Computed values

Formula, Space group, System, Functional, Remark, Result
CaLaInSn, F-43m, "neutral Sn-on-Ca antisite, 32-atom cell", vdW-DF3-opt1, -, density of states within about 0.4 eV of the Fermi level 0.672 states/eV per atom
Nb2IrRh, P4/mmm, -, mTASK, -, density of states within about 0.4 eV of the Fermi level 0.729 states/eV per atom
NbSn5, Pmma, "substitutional vanadium impurity at the Nb site, substituted fraction x = 1/4", BLYP, -, density of states within about 0.4 eV of the Fermi level 0.527 states/eV per atom
Mg4As3, I-43d, "Ag_Mg defect, substituted fraction x = 1/16", r2SCAN+rVV10, -, density of states within about 0.4 eV of the Fermi level 0.081 states/eV per atom
Y3PdAuAgIn3, P3, "V_Y⁰ defect, 27 atoms/cell", HISS, doubtful, density of states within about 0.4 eV of the Fermi level 0.400 states/eV per atom
ZrNbGe2Sb2, P4mm, "Nb_Zr⁰ defect, 24 atoms/cell", r²SCAN, -, density of states within about 0.4 eV of the Fermi level 0.288 states/eV per atom
Ta4CrRh, P2/m, -, GGA-PBEsol, -, density of states within about 0.4 eV of the Fermi level 0.666 states/eV per atom
Y3AsTe2, P-3m1, "neutral As vacancy, 54-atom cell", GGA-PBEsol, -, density of states within about 0.4 eV of the Fermi level 0.483 states/eV per atom
Ga5AlN5As, Cm, "P substituting for N (site 3 of 5), 1 in 15", GGA-PBEsol, -, density of states within about 0.4 eV of the Fermi level 0.047 states/eV per atom
Hf2RhAl3, R-3m, "neutral Al vacancy, 24-atom cell", HSE, -, density of states within about 0.4 eV of the Fermi level 0.557 states/eV per atom
TiNbWN3, P-6, "V_Nb⁰ defect, 36 atoms/cell", GGA-PBEsol, -, density of states within about 0.4 eV of the Fermi level 0.217 states/eV per atom
Co5Pd3, I4/mmm, "V_Pd⁰ defect (next to 10 Co and 2 Pd), 32 atoms/cell", GAM, -, density of states within about 0.4 eV of the Fermi level 1.197 states/eV per atom; spin polarisation near the Fermi level -78.80 %; net spin moment of the cell 41.8 μB; largest spin moment on one atom 1.995 μB
Nb3Mo9S6AsSe17, P31m, -, OFR2, -, density of states within about 0.4 eV of the Fermi level 0.340 states/eV per atom
In3Au4Sb3Bi2, Cm, "V_Au⁰ defect (next to 3 Bi and 5 Sb), 36 atoms/cell", GGA-PBEsol, -, density of states within about 0.4 eV of the Fermi level 0.409 states/eV per atom
Y2ScNiCu2Al3, Amm2, "Cd_Cu defect, substituted fraction x = 1/8", GGA-PBEsol, -, density of states within about 0.4 eV of the Fermi level 0.725 states/eV per atom
BaRhPt2Ga4, R-3m, -, HSE, -, density of states within about 0.4 eV of the Fermi level 0.343 states/eV per atom